First-principles data

SnNa2I2Cl2 (space group Cmmm, orthorhombic) by LDA → orientationally averaged effective hole mass (harmonic average) 0.501 mₑ, ΔE_mix vs. Cmmm Na2SnI4 and Cmmm Na2SnCl4 9.117 meV per atom
WTaGe2Si2 (space group P4/mmm, tetragonal), (1 1 0) face, 6.9 Å film by HSE06 (remark: doubtful: it includes the strain energy of another functional's geometry) → surface energy per unit area 2.26 J/m2
Y2CI2 (space group P-3m1), sheet, 1 layer by optB88-vdW → electron band mass 0.32 mₑ
Al4CN2O (space group I-42m, tetragonal), neutral antisite C on the N sublattice, 40-atom cell, from the pure elements by LDA (remark: doubtful: it includes the strain energy of another functional's geometry) → defect formation enthalpy ΔH_f 5.04 eV
RuSrO3 (space group C222_1, orthorhombic), Pb incorporated on the Sr sublattice (10-fold site), 1 in 8 by r2SCAN → substitutional energy 4.53 eV
Al2In2BAs5 (space group R3m, rhombohedral), Ge incorporated on the In sublattice (site 2 of 2), 1 in 8 by HSE06 → theoretical largest E_g near the Fermi energy 0.301 eV, theoretical E_LUMO − E_HOMO 0.000 eV
AlGaInScAs4 (space group Pm, monoclinic) by LDA (remark: doubtful: it includes the strain energy of another functional's geometry) → ΔE_f -0.40 eV per atom
RuWGe2 (space group Fm-3m, cubic), (1 1 0) face, 8.6 Å film by r2SCAN+D3(BJ)-ATM → density of states N(E) averaged over approximately E_F ± 0.2 eV 0.848 states/eV per atom
Sn7TiO16 (space group C2, monoclinic) by HSE06 → theoretical band gap E_g 3.72 eV
CuNi4Y2P3 (space group P-4m2, tetragonal), neutral antisite Y on the Cu sublattice, 40-atom cell by HISS → density of states N(E) averaged over approximately E_F ± 0.4 eV 0.280 states/eV per atom
Al3Pd4Y (space group R-3m, rhombohedral), neutral Pd monovacancy (14-fold site), 32-atom cell by HISS → density of states N(E) averaged over approximately E_F ± 0.4 eV 0.323 states/eV per atom
C40 CrSi2 (space group P6_222, hexagonal), Br incorporated on the Si sublattice, 1 in 18 by r2SCAN+rVV10 (remark: doubtful: the moment doesn't fit the electron count, so bands are partly filled on this k-mesh) → net magnetic moment of the simulation cell (spin only) 1.148 μ_B, highest spin magnetic moment among all atomic sites 0.711 μ_B
Mg2GeSiO6 (space group P2_1/c, monoclinic), neutral Ge monovacancy, 40-atom cell by LMBJ → theoretical largest E_g near the Fermi energy 2.664 eV, theoretical E_LUMO − E_HOMO 2.490 eV
InScN2 (space group Pm, monoclinic), Ga incorporated on the In sublattice (site 1 of 3), 1 in 6 by HSE06 (remark: doubtful: it includes the strain energy of another functional's geometry) → substitutional energy -0.39 eV
PtCo2Fe (space group I-4m2, tetragonal), (1 0 0) face, 7.2 Å film by r2SCAN → density of states N(E) averaged over approximately E_F ± 0.2 eV 0.574 states/eV per atom, spin polarization near E_F -58.38 %, highest spin magnetic moment among all atomic sites 3.304 μ_B
Ni5Ba6O15 (space group R32, rhombohedral), Ag incorporated on the Ni sublattice (site 2 of 3), 1 in 5 by PBEsol (remark: doubtful: the moment doesn't fit the electron count, so bands are partly filled on this k-mesh) → net magnetic moment of the simulation cell (spin only) 4.708 μ_B, highest spin magnetic moment among all atomic sites 1.686 μ_B
V4TaSi (space group Cmmm, orthorhombic) by PET-OMat-S (machine-learned potential) → modulus of rigidity (Hill average) 41.24 GPa, Young's modulus E in the Hill approximation 115.1 GPa, frequency of the highest optical mode at Γ in the computed cell 361.6 cm^-1, ΔE_mix vs. Cmmm V5Si and Cmmm Ta5Si 68.2 meV per atom, ν_VRH 0.395, longitudinal sound speed in the polycrystalline material 5.430 km/s
Pd2LaBaSb2 (space group P-3m1, trigonal), (11-20) face, 4.6 Å film by r2SCAN → avg. NN distance r_NN 2.769 Å, vertical distance between the film's topmost and bottommost nuclei 2.978 Å, min. internuclear distance 2.629 Å
Hg7STe6 (space group I-4m2), neutral Hg vacancy (site 1 of 4), 28-atom cell by r2SCAN → mean outward displacement of first-shell atoms from the defect site -0.298 Å, largest displacement of a host atom 0.314 Å
V7Pd (space group Im-3m) by HISS → average volume per atom 13.0 Å3/atom
YFe4P12 (space group Im-3) by PBEsol → density of states N(E) averaged over approximately E_F ± 0.4 eV 0.492 states/eV per atom, modulus of rigidity (Hill average) 122.1 GPa, Young's modulus E in the Hill approximation 297.1 GPa, single-crystal elastic constant C11 350.9 GPa, single-crystal elastic constant C12 87.20 GPa, single-crystal elastic constant C44 115.9 GPa
Pt3Ni5 (space group P4/mmm) by PBEsol → single-crystal elastic constant C13 201.9 GPa, single-crystal elastic constant C33 287.7 GPa, single-crystal elastic constant C44 144.3 GPa, highest spin magnetic moment among all atomic sites 0.709 μ_B, ν_VRH 0.315, longitudinal sound speed in the polycrystalline material 5.080 km/s
ZnTe (space group P6_422, hexagonal) by r2SCAN0 → theoretical largest E_g near the Fermi energy 2.366 eV, theoretical E_LUMO − E_HOMO 2.366 eV; vs experiment: ZnTe (cubic, F-43m): band gap = 2.2 eV (298 K)
Ga2PtMg6 (space group P-62m, hexagonal) by r2SCAN+rVV10 → density of states N(E) averaged over approximately E_F ± 0.4 eV 0.330 states/eV per atom
SiGe (space group Pmma, orthorhombic), Sn incorporated on the Si sublattice (site 3 of 3), 1 in 24 by r2SCANh → theoretical largest E_g near the Fermi energy 1.011 eV, theoretical E_LUMO − E_HOMO 1.011 eV; vs experiment: Si0.5Ge0.5 (alloy, amorphous): optical gap = 1.45 eV (film, hydrogenated a-Si,Ge:H, about 50 at.% Ge, glow discharge, Tauc plot)
PtFeHf4 (space group P4/mcc, tetragonal) by r2SCAN+rVV10 → density of states N(E) averaged over approximately E_F ± 0.4 eV 0.932 states/eV per atom
CaLaInGa (space group F-43m), (110) surface, 10.7 Å film by r2SCAN → avg. NN distance r_NN 3.203 Å, vertical distance between the film's topmost and bottommost nuclei 8.832 Å, min. internuclear distance 3.158 Å
MoTiW2Se8 (space group Cm, monoclinic), Nb incorporated on the W sublattice (site 2 of 2), 1 in 4 by r2SCAN+D3(BJ) → density of states N(E) averaged over approximately E_F ± 0.4 eV 0.436 states/eV per atom
Ca2HfIr3 (space group P63/mmc), neutral Ca vacancy, 36-atom cell, from the pure elements by HSE06 (remark: doubtful: it includes the strain energy of another functional's geometry) → defect formation enthalpy ΔH_f 2.07 eV
alpha-Ti3C2Si, B incorporated on the C sublattice, 1 in 16 by r2SCAN → density of states N(E) averaged over approximately E_F ± 0.4 eV 0.291 states/eV per atom
V2HfO6 (space group C2/m, monoclinic), Fe incorporated on the vanadium sublattice, 1 in 6 by PBEsol (remark: doubtful: the moment doesn't fit the electron count, so bands are partly filled on this k-mesh) → net magnetic moment of the simulation cell (spin only) 8.454 μ_B, highest spin magnetic moment among all atomic sites 3.460 μ_B
Co2RhFe3 (space group P4/mmm, tetragonal), (1 1 0) face, 4.0 Å film by PBEsol+SOC → surface energy per unit area 2.42 J/m2